Simulation summary

SnSi3Ge4 in Cm, +1.6% biaxial strain in the (001) plane / DFT-PBEsol / calculated bandgap energy: 0.00 eV